Computed values

We ran r2SCAN+rVV10 on monoclinic Tl2GeBr4 in C2/m, No. 12 and found that its energy separation between the two highest valence bands is 1.02 eV. We ran DFT-r2SCAN on monoclinic Ga8Ag3Mg2 in C2/m, No. 12 and found that its unscreened free-carrier plasma energy ħω_p is 5.36 eV, its unscreened plasma energy (minimum over polarisation directions) is 4.56 eV, its lowest plasmon excitation energy is 12.48 eV, its quasi-static Q_LSPR (−ε1/ε2) at 633 nm is 0.65, its fraction of incident sunlight absorbed by an opaque specimen is 24 % and its T_vis of a 10 nm film is 14 %. We ran DFT-r2SCAN on TaCo2Ir in I-4m2 and found that its magnetization is 0.58 T and its Fermi-level spin polarization is -42 %. We ran DFT-r2SCAN on orthorhombic LaOS in Cmce, No. 64 and found that its average Bader volume of La is 19.4 Å³, its average Bader volume of O is 14.8 Å³ and its average Bader volume of S is 24.4 Å³. We ran r2SCAN+rVV10 shifted to the HSE06 gap on Ca4SbAsBr2 in P2/m and found that its theoretical excess of the optical onset over the energy gap is 0.21 eV, its direct absorption onset at α = 10 μm⁻¹ is 2.51 eV, its optical absorption coefficient for vertical transitions at a wavelength of 589 nm is 1.9 per μm and its ideal solar cell efficiency η (thickness L = 0.5 μm, direct absorption) is 23.7 %. We ran DFT-r2SCAN on tetragonal Au7GeBi2 in P-4m2, No. 115 and found that its bare plasma frequency ωpl is 4.15 eV, its rms Fermi velocity ⟨v_F²⟩^(1/2) is 6.05 ×10⁵ m/s, its resistivity–mean free path product (ρλ) is 18.5 ×10⁻¹⁶ Ω m², its minimum plasma frequency is 2.71 eV, its maximum plasma frequency is 4.70 eV and its resistivity–mean free path product along the best axis is 14.8 ×10⁻¹⁶ Ω m². We ran r2SCAN shifted to the HSE06 gap on tetragonal Cu2Sm3NdO8 in P4mm, No. 99 and found that its n(0) is 2.24, its clamped-ion dielectric permittivity ε(∞) is 5.02, its refractive index at 589 nm is 2.40, its static electronic birefringence is 0.433, its birefringence at 589 nm is 0.623 and its direct absorption onset at α = 1 μm⁻¹ is 3.22 eV. When Cs3PbCd2Cl9 in P-3m1 is calculated with r2SCAN+rVV10, the DOS effective mass md* of the conduction band is 0.33 m_0, the effective density of states for electrons at T = 300 K is 4.7e+18 per cm³, the energy separation between the two lowest conduction bands is 1.70 eV, the mh is 0.76 m_0, the hole density-of-states effective mass is 1.2 m_0 and the 300 K effective density of valence-band states NV is 3.2e+19 per cm³. When tetragonal Cd4SrO5 in I4/m, No. 87 is calculated with DFT-r2SCAN, the DOS effective mass md* of the conduction band is 0.21 m_0, the effective density of states for electrons at T = 300 K is 2.4e+18 per cm³, the mh is 1.9 m_0, the hole density-of-states effective mass is 8.6 m_0, the 300 K effective density of valence-band states NV is 6.3e+20 per cm³ and the energy separation between the two highest valence bands is 0.00 eV. When orthorhombic SnGaSr2Se5 in Cmc2_1, No. 36 is calculated with r2SCAN+rVV10, the theoretical energy band gap is 0.0 eV. We ran DFT-r2SCAN on monoclinic ScCu2O4 in C2/c, No. 15 and found that its total magnetic moment per atom is 0.0 μB per atom. When rhombohedral Cr3GaNa3O8 in R-3m, No. 166 is calculated with r2SCAN+U, the magnetization is 0.58 T and the Fermi-level spin polarization is 100 %.